Simulation summary

We ran r2SCAN + one-dimensional multiphonon theory with HSE06 coupling on the C-La pair (C_O–La_Hf) in baddeleyite-type HfO2 (O site with 4 Hf ligands, mean bond length 2.20 Å, net spin moment 1 μB when the charge is -2 and 0 μB when it is -3, metastable geometry at charge -3) (remark: the pair isn't bound at some charges; such values missed their lab check badly, and real capture can be far faster) and found that its direct nonradiative multiphonon electron capture cross section at T = 300 K, initial charge state -2 is 1.1e-19 cm².
We ran RPBE//rev-vdW-DF2 on the surface reaction cyclo[C(CH2CH3)(SiI2)CHCHCHCH](ads) → EtCp(ads) + SiI2(ads) on CoSi2(110) with mixed Co/Si termination and found that its energy barrier for the surface reaction from the adsorbed initial state is 0.36 eV.